Simulation summary

formula & space group & system & theory & remark & result & observed \\
\hline
In$_{2}$O$_{3}$ & Pnma & (010) surface & DD-RSH-CAM, as a correction to r2SCAN & - & DD-RSH-CAM electron affinity 4.51 eV; IP (DD-RSH-CAM, most stable surface) 6.75 eV & In2O3 (Ia-3): electron affinity = 4.5 eV, ionisation energy = 8.15 eV \\
Ba2PbB6O12 & R-3 & (0001) surface & DD-RSH-CAM, as a correction to r2SCAN & - & DD-RSH-CAM electron affinity -0.51 eV & - \\
SrCa$_{3}$N$_{2}$F$_{2}$ & R-3m & (01-12) surface & DD-RSH-CAM, as a correction to r2SCAN & - & DD-RSH-CAM electron affinity -0.07 eV; IP (DD-RSH-CAM, most stable surface) 3.55 eV & - \\
Zn4Se3S & P-43m & (110) surface & DD-RSH-CAM, as a correction to r2SCAN & - & DD-RSH-CAM electron affinity 3.62 eV; IP (DD-RSH-CAM, most stable surface) 6.75 eV & - \\
BaBON & R-3c & (01-12) surface & DD-RSH-CAM, as a correction to r2SCAN & about 1.4 eV more on a face of like energy; the crystal distorts in a learned potential & DD-RSH-CAM electron affinity -1.32 eV; IP (DD-RSH-CAM, most stable surface) 3.87 eV & - \\